Calculated properties

tetragonal RhBe3 [I4/mmm] by DFT-r2SCAN => magnetic moment per atom 0.0 μB per atom